First-principles data

Task: estimate the r2SCAN+rVV10 result for orthorhombic Cd3MnTe4 (#25).
Answer: net magnetic moment μ 0.0 μB/atom

Q: What does r2SCAN+rVV10 give for YZrTe3 (P21/m)?
A: The per-atom electron population of the occupied Y(4d) states is 1.9, the per-atom electron population of the occupied Zr(4d) states is 3.0, the occupied Zr 4d band center relative to the Fermi level is -2.71 eV, the per-atom electron population of the occupied Te(5s) states is 1.7, the occupied Te 5s band center relative to the Fermi level is -11.61 eV and the per-atom electron population of the occupied Te(5p) states is 4.5.